DFT results

Compound & Space group & System & Theory & Remark & Formation enthalpy [eV] \\
\hline
Ta$_3$Ba$_4$LiO$_{12}$ & Im$\bar{3}$m & neutral O-site vacancy (5-fold site), 40 atoms per supercell, pure elements as reference & DFT-PBEsol & - & 5.92 \\
NiCoTi$_2$Si$_2$ & Pmc2$_1$ & neutral Ni-site vacancy, 24 atoms per supercell, pure elements as reference & mBEEF & doubtful: it includes the strain energy of another functional's geometry & 2.66 \\
Ga$_3$AuPd$_4$Sr$_2$ & P$\bar{4}$m2 & neutral Au self-interstitial, 30 atoms per supercell, pure elements as reference & MACE-MPA-0 (machine-learned potential) & doubtful: a label or description may not fit the structure that was computed & 0.24 \\
Ba$_3$Se$_2$Po & P$\bar{3}$m1 & neutral antisite Se on the Po sublattice, 24 atoms per supercell, pure elements as reference & DFT-PBEsol & - & -0.97 \\
La$_8$AsTe$_4$S$_3$ & R$\bar{3}$m & neutral La-site vacancy (next to 3 S and 3 Te), 32 atoms per supercell, pure elements as reference & DFT (r2SCAN) & - & 2.34 \\
Cd$_6$SSe$_2$Te$_3$ & Cm & neutral Se-site vacancy (site 2 of 2), 36 atoms per supercell, pure elements as reference & hybrid DFT (HSE06) & doubtful: it includes the strain energy of another functional's geometry & 2.93 \\
Zn$_4$Cd$_2$S$_5$Se & Cm & neutral antisite Zn on the Cd sublattice (next to 4 S), 36 atoms per supercell, pure elements as reference & DFT (r2SCAN) & - & -0.43 \\
RuMoVTa & P4mm & neutral antisite vanadium on the Ru sublattice, 32 atoms per supercell, pure elements as reference & DFT-PBEsol & - & 0.46 \\
Ni9CuSi2 & P4/mmm & neutral Cu vacancy, 48-atom cell, from the pure elements & PET-OMat-S (machine-learned potential) & - & 1.58 \\
PtYCa$_2$Sr & P4/mmm & neutral Y-site vacancy, 30 atoms per supercell, pure elements as reference & vdW-DF2 & doubtful: it includes the strain energy of another functional's geometry & 0.85 \\
Cu$_5$Rh$_3$ & R$\bar{3}$m & neutral antisite Rh on the Cu sublattice (site 3 of 3), 32-atom cell, Cu-rich growth conditions & hybrid DFT (HSE06) & doubtful: it includes the strain energy of another functional's geometry & 0.36 \\
MoOBr$_4$ & I4 & neutral Br self-interstitial, 30 atoms per supercell, pure elements as reference & DFT (LDA) & doubtful: it includes the strain energy of another functional's geometry & -0.05 \\